Simulation summary

L12 MnNi3; r2SCAN; mean Bader basin volume V_Bader of Mn 10.0 Å^3; mean Bader basin volume V_Bader of Ni 11.6 Å^3
BGeLa2Pd6 (R-3m, rhombohedral); r2SCAN; mean Bader basin volume V_Bader of La 21.3 Å^3; mean Bader basin volume V_Bader of Pd 19.6 Å^3; mean Bader basin volume V_Bader of Ge 17.7 Å^3; mean Bader basin volume V_Bader of B 6.3 Å^3